DFT results

| Compound | Space group | Case | Method | Remark | Net spin on all the Al atoms [electrons] | Net spin on all the Hf atoms [electrons] | Net spin on all the O atoms [electrons] |
|---|---|---|---|---|---|---|---|
| α-Al2O3 | R-3c | Hf on Al's site next to Hf on Al's site, charge 0, spin 1, about Ci symmetry | PBEsol on HSE06 geometries | the ground state is unsure | 0.07 | 1.33 | 0.60 |